Calculated properties

compound & case & method & remark & transition level above valence band of amorphous In2O3 (+2/0) [eV] \\
\hline
V_O near the a-HfO$_{2}$/a-In$_{2}$O$_{3}$ interface & 2.0 Å into the amorphous HfO2 from interface 1 & TASK & one site in one model; one charge is only metastable; includes a wider rearrangement of the stack; a lower structure may be missing; the same calculation in HSE06 missed its lab check & 2.88 \\